First-principles data

compound, functional, remark, activation barrier from the separately adsorbed reactants [eV]
surface reaction between Zn(C2H5)2F* and MoO2F* giving MoO2(C2H5)F* and Zn(C2H5)F* on molybdenum (110), optB88-vdW//rev-vdW-DF2, "the same calculation in rev-vdW-DF2 missed its lab check; a bond is so stretched that an adsorbate may be little more than its pieces; the barrier may be far too high, as the path may not begin at the reactant's lowest pose; only an estimate, as no saddle converged", 1.10
H2O(a) + O(a) → 2 OH(a) step at the ruthenium (10-15) surface, optB88-vdW//rev-vdW-DF2, "the same calculation in rev-vdW-DF2 missed its lab check; the barrier may be too low, as DFT didn't follow the whole path", 0.45